Compound & Symmetry & Theory & Result \\
\hline
PbAl$_{2}$GeO$_{6}$ & C2/c, No. 15 & r²SCAN with spin–orbit coupling & SOC-induced valence-band spin splitting 0.00 meV; valence-band spin-splitting coefficient α 0.00 eV Å; conduction-band spin splitting Δ$_{c}$ 0.00 meV; conduction-band spin-splitting constant α 0.00 eV Å \\
C$_{6}$H$_{7}$NS & P$\bar{1}$, No. 2 & r²SCAN with spin–orbit coupling & SOC-induced valence-band spin splitting 0.00 meV; valence-band spin-splitting coefficient α 0.00 eV Å; conduction-band spin splitting Δ$_{c}$ 0.00 meV; conduction-band spin-splitting constant α 0.00 eV Å \\
GaAlTe3 & Cc & r²SCAN with spin–orbit coupling & SOC-induced valence-band spin splitting 9 meV; valence-band spin-splitting coefficient α 0.22 eV Å; conduction-band spin splitting Δ$_{c}$ 15 meV \\
RbBeRhSe$_{3}$ & Cmcm, No. 63 & r²SCAN with spin–orbit coupling & SOC-induced valence-band spin splitting 0.00 meV; valence-band spin-splitting coefficient α 0.00 eV Å; conduction-band spin splitting Δ$_{c}$ 0.00 meV; conduction-band spin-splitting constant α 0.00 eV Å \\